Simulation summary

Formula & Space group & measured & Theory & Bulk modulus B [GPa] \\
\hline
La$_{5}$YO$_{9}$ & P3m1 & - & SevenNet-0 (machine-learned potential) & 112 \\
gold & - & bulk modulus = 173.2 GPa (300 K) & r2SCAN & 155 \\
Ni2AgSn & Fm-3m & - & PBEsol & 158 \\
BeCd$_{2}$Te$_{3}$ & P3m1 & - & PET-OMat-S (machine-learned potential) & 39 \\